DFT results

| formula | functional | d_TS(Hf-H), breaking bond [angstrom] | absolute value of the transition-state imaginary frequency, frozen slab [cm^-1] | total net Bader charge of the adsorbed species in the TS geometry [e] | ΔE_ZPE‡ for the forward reaction [eV] |
|---|---|---|---|---|---|
| reaction HfH(cyclo[CCHCHCHCH])(NH)* → Hf(cyclo[CCHCHCHCH])(NH)* + H* on Hf/N-terminated HfN(100) | rev-vdW-DF2 | 3.40 | 368 | -1.22 | -0.08 |